crystal  space group  method  remark  bulk modulus divided by modulus of rigidity  longitudinal sound velocity [km s⁻¹]  transverse speed of sound [km s⁻¹]  Debye sound velocity vD [km s⁻¹]  Debye temperature (ΘD) [K]  κph,min [W m⁻¹ K⁻¹]
MnInTiSe3  P21/m, No. 11  r2SCAN  -  1.67  3.16  1.82  2.02  211  0.46
V2Al5Ge5  Cmcm, No. 63  r2SCAN  metallic, and in good metals electrons carry most of the heat  1.46  6.30  3.77  4.17  489  1.2
Pt2ZnGa4  R-3m, No. 166  r2SCAN  metallic, and in good metals electrons carry most of the heat  4.90  2.90  1.16  1.31  150  0.43
Sr3ZnRhO6  R-3c  r2SCAN  -  2.23  5.66  3.00  3.35  419  1.1
Mg4Pd2Ga5  P2/m, No. 10  r2SCAN  metallic, and in good metals electrons carry most of the heat  2.17  4.43  2.37  2.65  303  0.76
TaCoRuRh  Pmmm, No. 47  r2SCAN  metallic, and in good metals electrons carry most of the heat  2.10  5.56  3.00  3.34  415  1.1
Nb2W3Mo3  Immm  r2SCAN  metallic, and in good metals electrons carry most of the heat  2.25  5.66  2.99  3.34  393  1.0
CaLa2Se4  P2/m, No. 10  r2SCAN+rVV10  -  1.62  3.95  2.30  2.55  241  0.48
Ti2Co4Ga3  P-3m1  r2SCAN  metallic, and in good metals electrons carry most of the heat  2.40  5.59  2.90  3.24  412  1.2
YMnFeO5  Pbam  r2SCAN+U  -  2.09  7.55  4.08  4.55  608  1.8
Ti3Cu2Zn3  Immm, No. 71  r2SCAN  metallic, and in good metals electrons carry most of the heat  2.03  5.52  3.01  3.36  412  1.1
Ag6NiBr12  R-3  r2SCAN+U+rVV10  metallic, and in good metals electrons carry most of the heat  3.55  3.01  1.36  1.54  154  0.36